Simulation summary

reaction Ru(hfac)2* → Ru(CF3C(O)CC(CF3)O)(hfac)* + H* on Ru(0001), hfac: hexafluoroacetylacetonate by harmonic transition-state theory on optB88-vdW//rev-vdW-DF2 (remark: the same calculation in rev-vdW-DF2 missed its lab check on barriers) -> log10(k_1/s⁻¹), forward step, T = 200 °C 0.4, log10(k_1/s⁻¹), forward step, T = 300 °C 2.8, log10(k_1/s⁻¹), forward step, T = 400 °C 4.5, common logarithm of the rate constant of the back reaction in s⁻¹ per site, at 300 °C and unit coverages 2.9
MoO(OH)Cl2* → MoOCl2* + OH* on Mo(110) by harmonic transition-state theory on RPBE//rev-vdW-DF2 (remark: the saddle has no imaginary mode on a rigid slab; further bonds break past the saddle) -> log10(k_1/s⁻¹), forward step, T = 200 °C 10.4, log10(k_1/s⁻¹), forward step, T = 300 °C 10.8, log10(k_1/s⁻¹), forward step, T = 400 °C 11.2, common logarithm of the rate constant of the back reaction in s⁻¹ per site, at 300 °C and unit coverages 6.5